Simulation summary

formula  space group  method  remark  theoretical energy gap [eV]
KTbTe4 (potassium terbium telluride)  P4/nbm  r²SCAN  4f levels left out  0.35
cubic CuZrF6  -  r²SCAN  -  0.82
YInTe2  R-3m  HSE  -  0.23
Y2Pt2Pb intermetallic  P4/mbm  GGA-PBE  -  0.00